{"compound": "α-cristobalite SiO2(101) with 4.9 single silanols per nm²", "system": "reaction O-SiHMe(OEt)* + O3 → O-SiH(OEt)(OOOMe)* (oxidant's insertion; following O-H* + SiHMe(OEt)2 → O-SiHMe(OEt)* + EtOH; the grafted Si is bonded to one O of the surface), 1.63 nm² cell", "method": "transition-state theory on RPBE//r2SCAN+rVV10", "remark": "not checked against measurements; a lower path may exist; one determinant describes ozone poorly", "log rate (base 10, s⁻¹ per free site) with the gas at 1 Torr as the initial state, at 100 °C": -12.9, "log rate (base 10, s⁻¹ per free site) with the gas at 1 Torr as the initial state, at 200 °C": -9.8, "log rate (base 10, s⁻¹ per free site) with the gas at 1 Torr as the initial state, at 300 °C": -7.7, "log rate (base 10, s⁻¹ per free site) with the gas at 1 Torr as the initial state, at 400 °C": -6.3}
{"compound": "monoclinic HfO2", "system": "Ti-Zr pair (Ti_Hf–Zr_Hf), charge +1, spin 1/2, about C1 symmetry, nucleus: Ti with 7 O at 1.88 to 2.24 Å, part of the defect, 2.06 Å from the atom with the most spin", "method": "DD-PBE0 on HSE06 geometries", "remark": "transition-metal guests' couplings missed their lab check; the orbital term is left out, and may be large", "A_dip(⁴⁷Ti) (A∥ = A_iso + 2A_dip) [MHz]": -0.28}
{"compound": "SiBrCH3(a) → SiCH3(a) + Br(a) on the Mo(110) facet", "method": "r2SCAN+rVV10//rev-vdW-DF2", "remark": "the same calculation in rev-vdW-DF2 missed its lab check; the saddle is mainly another motion than the bond's breaking", "activation energy from the adsorbed reactant [eV]": 0.05}
{"compound": "reaction Ru(hfac)2(CO)2* → Ru(CF3C(O)CC(CF3)O)(hfac)(CO)2* + H* on Ru(0001) precovered with 5.0 O per nm²", "system": "1.59 nm² cell, hfac: hexafluoroacetylacetonate", "method": "RPBE//rev-vdW-DF2", "remark": "the barrier may be too high, as the path starts above the reactants' lowest state", "difference in gas-referenced transition-state energy between the covered and clean surfaces (covered − clean) [eV]": 1.73}
{"compound": "amorphous In-Ga-O with In:Ga = 3:1", "system": "O atom (bonded to 4 In; 3.28 Å from the defect) at an O vacancy holding one H (charge +1; as H on metal; the missing O was bonded to 4 In; nearest metals In at 2.2 Å, In at 2.3 Å, In at 2.3 Å, In at 2.4 Å and In at 3.6 Å)", "method": "r²SCAN", "remark": "such values missed their lab check; a learned potential made the glass", "NQCC C_Q for ¹⁷O [MHz]": -2.85, "ηQ": 0.62}
{"compound": "Si(100)-2×1 saturated with one NH2 and one H per dimer (NH2 groups aligned on one side of the row)", "system": "band of the Si-N stretch of NH2 bonded to Si (3 modes per cell) at the reacting site after the step N-H* + MoO2Cl2 → N-MoO2Cl* + HCl, simulation cell of 1.2 nm²", "method": "rev-vdW-DF2", "remark": "the product may have lower forms", "mean length of the bonds involved in the stretch [Å]": 1.759}
{"compound": "scission by HF(aq) with HCl(aq) of the Si–N bond in the Si(NH2)2(OH)-NH2 cluster model of SiN_x", "system": "reactants plus 3 explicit H2O, preformed etchant complex conc. 1 M, associative mechanism", "method": "LC-ωPBE-D3(BJ)/SMD//B3LYP-D4", "remark": "this method missed its lab check; the change with temperature is unreliable; ωB97M-V's Si-N barriers are far below those from measured etch rates", "log10 k (Eyring, per bond, k in s⁻¹, 80 °C, 1 M preassociated etchant)": 6.2}
{"compound": "hydrogen transfer from cyclo[CH2CH2CH2CH2CH2]* to the Sc/Si-terminated ScSi(010) surface (forming cyclo[CH2CH2CH2CH2CH]* + H*, axes c < a < b)", "method": "rev-vdW-DF2", "d(C–H) at the transition state for the bond being cleaved [Å]": 1.75, "abs(ν_imag) at the TS, rigid slab [1/cm]": 894, "q_ads(TS), net Bader charge [e]": -0.78, "zero-point vibrational energy correction to the forward reaction barrier [eV]": -0.23}
{"compound": "MgZn7Se8", "space_group": "F-43m", "system": "B-for-Zn substitution, ordered-alloy host, Wyckoff position 24g, coordinated by 4 Se atoms (mean bond length 2.46 Å)", "method": "HSE", "remark": "this method missed its lab check", "upper limit of the stable charge-state range [e]": 1, "lowest stable charge state q [e]": 0.00}
{"compound": "bare rutile SnO2(110)", "system": "reaction Sn(CF3COO)4* + 4 H* (on O) → Sn vacancy holding 4 H + Sn(CF3COO)4(g) at a top Sn atom (originally bonded to 5 O), 1.29 nm² cell", "method": "RPBE//r2SCAN+rVV10", "remark": "not checked against measurements; a state may be metastable; crowded by its periodic images; sensitive to the slab's thickness", "E_des of the etch product [eV]": 0.21}
{"compound": "protonolysis reaction GeH4(g) + HN(CH3)2(g) → GeH3N(CH3)2(g) + H2(g)", "method": "r2SCAN-D4//ωB97X-D3(BJ)", "ΔrH(298 K) [kJ mol⁻¹]": 9.1}
{"compound": "Si–Si backbond rupture by NH2O⁻ in an aqueous medium at a Si(100) site modeled as SiH(OH)-Si on an edge of a Si10 cage with H termination", "system": "3 additional explicit H₂O, etchant at 1 mol L⁻¹, associative reaction path", "method": "ωB97M-V/SMD//B3LYP-D4", "remark": "this method missed its lab check", "electronic energy of the product complex relative to the isolated reactants [kJ mol⁻¹]": -146.9}
{"compound": "clean Cu(111)", "system": "Si atom (bonded to 2 H and 2 N, and to 2 Cu of the surface) of intact adsorbed SiH2(NHtBu)2, θ = 0.67 nm⁻²", "method": "r2SCAN on r2SCAN+rVV10 geometries", "initial-state Bader charge of Si (no core hole) [e]": 2.52, "Bader charge of Si with the core hole (hole charge included) [e]": 1.68, "ΔN_Bader of the adsorbate (core-hole state minus ground state, overestimates charge transfer)": 0.94}
{"compound": "the sublimation 1/2 Zn2(C7H14NS2)4(s) → ZnC14H28N2S4(g) (C7H14NS2 has SMILES CCCCN(CC)C(=S)[S-])", "system": "molecular crystal, space group Pbca, 4 formula units per primitive cell, an ordered model of a disordered crystal", "method": "rev-vdW-DF2", "remark": "this method missed its lab check on differences between like compounds; this functional's sublimation energies depend on the pseudopotentials", "ΔE_sub (static, no vibrations) [kJ mol⁻¹]": 174.1, "approximate solid-to-gas enthalpy change at 298 K (static energy change − 2RT) [kJ mol⁻¹]": 169.1}
{"compound": "a shorted capacitor of polar (Pca21) Hf0.5Zr0.5O2 (001) between W(110) electrodes", "system": "8 cation planes thick, ordered alloy, bcc W strained to fit the film, abrupt single-domain model, polarization counted from cubic fluorite, with Nb in place of the metal of the electrode's first plane at its top interface, polarized toward the top interface, at the interface that the polarization points away from", "method": "r2SCAN+rVV10", "remark": "not checked against measurements", "vertical distance between the outermost film cations and the electrode's surface plane [Å]": 2.78, "intralayer buckling of the electrode's 1st layer [Å]": 0.25, "Bader charge per unit area of the electrode half nearer the interface [e/nm²]": 3.13, "average Bader charge per O atom in the film's outermost O layer [e]": -1.26, "Δz_max of the film's O beyond its outermost cations [Å]": 1.47}
{"compound": "amorphous In-Zn-O with In:Zn = 2:1", "system": "48 In atoms, quenched sample no. 4, free of defects", "method": "r²SCAN", "remark": "such values missed their lab check, which had only other elements; a learned potential made the glass", "mean absolute C_Q(¹¹⁵In) (all sites) [MHz]": 202, "mean absolute value of C_Q (e²qQ/h) for ¹¹⁵In in the 25 InO5 polyhedra [MHz]": 224, "mean absolute value of C_Q (e²qQ/h) for ¹¹⁵In in the 20 InO6 polyhedra [MHz]": 174}